PBE predicts that Li3NbTe2S2 [Cmm2] has an energy of formation of -0.97 eV/atom.
In the lab, bulk SnO (P4/nmm) shows a smallest direct gap of 2.5 eV. rev-vdW-DF2 gives a free-standing 2D crystal of α-tin(II) oxide (3-layer stack) a computed smallest direct gap of 1.935 eV.
PBEsol+D3(BJ) gives a (11-20)-oriented GaAlInP3 surface [P3m1] (d_slab = 5.9 Å) an electron affinity of 4.95 eV.
HSE06@PBE gives Si2SeS3 [Cm] a computed band gap of 3.31 eV.
PBE gives Nb2CSn MAX phase a density of states within about 0.4 eV of the Fermi level of 0.476 states/eV per atom.
PBE predicts that a (100)-oriented WCrSi4 surface [C2/m] (d_slab = 11.5 Å) (remark: doubtful) has a work function of 4.35 eV.
MACE-MPA-0 (machine-learned potential) predicts that chromium substituting for iron (CrFe) (site 2 of 2) in Fe6PtPd [P4/mmm] (1 of 24 replaced) has a substitution energy of 0.12 eV.
PBE predicts that a (11-20)-oriented YAl3N4 surface [P3m1] (d_slab = 6.5 Å) has an electron affinity of 2.39 eV.